Computed values

## GeVO2 (space group C2/m)
r2SCAN+U results
net magnetic moment μ: 0.00 μ_B/atom

## barium zinc oxysulfide (BaZnOS) (space group Cmcm)
r2SCAN results
net magnetic moment μ: 0.00 μ_B/atom

## MgNb2O6 (space group Pbcn)
HSE06 results
net magnetic moment μ: 0.00 μ_B/atom

## manganese(II) chloride (MnCl2) (space group P-3m1)
r2SCAN results
net magnetic moment μ: 0.00 μ_B/atom

## Sc2Hf2N3 (space group C2/m)
r2SCAN results
net magnetic moment μ: 0.00 μ_B/atom

## Bi2OS2 (space group C2/m)
r2SCAN+D4 results
net magnetic moment μ: 0.00 μ_B/atom

## ScAg2Al (space group Fm-3m)
r2SCAN results
net magnetic moment μ: 0.00 μ_B/atom

## Nb3GaC (space group Cmcm)
r2SCAN results
net magnetic moment μ: 0.00 μ_B/atom

## SrLaMgRuO6 (space group Pc)
r2SCAN results
net magnetic moment μ: 0.00 μ_B/atom

## LaY2Ge4 (space group Immm)
r2SCAN results
net magnetic moment μ: 0.00 μ_B/atom

## Lu6In5GaO18 (space group Cm)
r2SCANh results
net magnetic moment μ: 0.00 μ_B/atom

## Sn5W8O22 (space group P6_3/m)
r2SCAN results
net magnetic moment μ: 0.00 μ_B/atom

## La2ZnNiO6 (space group R-3)
r2SCAN+U results
net magnetic moment μ: 0.00 μ_B/atom

## LuPt2Cu3 (space group R3m)
r2SCAN+rVV10 results
net magnetic moment μ: 0.00 μ_B/atom

## HfTe (space group P4/nmm)
r2SCAN+rVV10 results
net magnetic moment μ: 0.00 μ_B/atom

## gold(II) sulfate (AuSO4) (space group Pbca)
r2SCAN+rVV10 results
net magnetic moment μ: 0.00 μ_B/atom